DFT results

Cd1 Cu1 Se4 Zn2 (space group I4̄2m), in the MgCuZn₂Se₄ lattice; DFT (PBEsol); calculated band gap: 0.00 eV
Al1 Cu6 (space group R3̄); DFT (PBEsol); formation energy: -0.04 eV/atom